| compound | system | theory | largest H–Ge–N bond angle [deg] |
|---|---|---|---|
| gaseous GeH3(NEt2) | name: (diethylamino)germane | ωB97X-D3(BJ) | 112 |
| gaseous GeH3(NH2)⁺ | doublet, cation of: aminogermane | ωB97X-D3(BJ) | 101 |